First-principles data

When NiCp2 adsorbed on bare RuAl(110) (non-dissociative adsorption, θ = 1.00 nm⁻²) is calculated with r2SCAN+rVV10 (remark: partly dissociated, with a bond stretched by over 18%), the shortest C(adsorbate)-Ru(surface) bond length is 2.26 Å, the shortest Ni(adsorbate)-Ru(surface) bond length is 2.48 Å, the shortest Ni(adsorbate)-Al(surface) bond length is 2.38 Å, the shortest C(adsorbate)-Al(surface) bond length is 2.08 Å, the shortest H(adsorbate)-Ru(surface) bond length is 1.85 Å and the largest Ni-C bond length change upon adsorption is 1.481 Å.

We ran one-shot HSE06 on r2SCAN+rVV10 orbitals and geometries on an unsupported (001) thin film of β-phase (C2/m) Ga₂O₃ with a thickness of 6 cation layers (Miller indices referred to a 12.2 × 3.0 × 5.8 Å cell, 2×1 surface cell, 1 NH₃ adsorbed per 37 Å² cell on each surface) (remark: not checked against measurements; sensitive to the arrangement of H) and found that its ionization energy shift with respect to the bare film (referenced to the bulk band edge, average of both faces) is -2.97 eV.

When an O atom (bonded to 4 In; 3.23 Å from the defect) at an O vacancy (charge +2; the missing O was bonded to 3 In; nearest metals In at 2.5 Å, In at 2.9 Å, In at 3.2 Å, In at 3.6 Å and In at 3.8 Å) in amorphous-phase In₂O₃ is calculated with r2SCAN meta-GGA (remark: not checked against measurements; a learned potential made the glass; includes a lasting rearrangement of the glass; without the cell's charged background, about 0.2 eV higher per unit of positive charge; with the core hole its sign may differ), the initial-state chemical shift of the O 1s binding energy from its mean in the defect-free film is 0.56 eV and the O 1s binding energy shift in the initial-state approximation, relative to the same atom without the defect is -0.02 eV.

We ran CCSD(T)//ωB97X-D3(BJ) on the gas-phase ion-pair formation e⁻ + GeH2(OMe2) → GeH2⁻ + Me2O⁺ + e⁻ (remark: not checked against measurements) and found that its E_th (thermochemical, 0 K) is 9.55 eV.